Calculated properties

tetragonal (P42/nmc) ZrO₂ co-doped with Y on 3.12% and Sc on 3.12% of the cation sites, with compensating vacancies on 1.56% of the O sites, stress-free, one quasi-random Zr30YScO63 cell
functional: LDA
remark: not checked against measurements
average ion-clamped dielectric constant ε_∞: 5.53